Computed values

compound	space group	functional	second-order elastic constant C24 [GPa]	second-order elastic constant C25 [GPa]	second-order elastic constant C26 [GPa]	second-order elastic constant C34 [GPa]	second-order elastic constant C35 [GPa]	second-order elastic constant C36 [GPa]
C10H6N4O5Zn	P-1	r²SCAN+rVV10	-10.2	0.8	27.0	-28.3	9.0	8.3